First-principles data

Compound & Symmetry & Method & Result \\
\hline
LaPtCuIn$_2$ & P4/nmm & r²SCAN & Cu 3d orbital occupancy per atom 9.7; barycentre of the filled part of the Cu 3d band referenced to the Fermi energy -3.01 eV; In 5s orbital occupancy per atom 1.2; barycentre of the filled part of the In 5s band referenced to the Fermi energy -5.80 eV; In 5p orbital occupancy per atom 2.2; barycentre of the filled part of the In 5p band referenced to the Fermi energy -2.63 eV \\
Zr$_5$ZnIn$_3$ & P6$_3$/mcm & r²SCAN & Zr 4d orbital occupancy per atom 3.1; barycentre of the filled part of the Zr 4d band referenced to the Fermi energy -1.36 eV; Zn 3d orbital occupancy per atom 9.9; barycentre of the filled part of the Zn 3d band referenced to the Fermi energy -7.24 eV; In 5s orbital occupancy per atom 1.2; barycentre of the filled part of the In 5s band referenced to the Fermi energy -5.74 eV \\
Mg$_2$MnSbO$_6$ & P2$_1$/m & r2SCAN+U & Mn 3d orbital occupancy per atom 4.9; occupied Mn 3d band center relative to the valence band maximum -3.67 eV; Sb 5s orbital occupancy per atom 0.7; occupied Sb 5s band center relative to the valence band maximum -9.03 eV; Sb 5p orbital occupancy per atom 1.1; occupied Sb 5p band center relative to the valence band maximum -5.77 eV \\
GeB$_2$O$_5$ & P1 & r2SCAN+rVV10 & O 2p orbital occupancy per atom 4.9; occupied O 2p band center relative to the valence band maximum -2.49 eV \\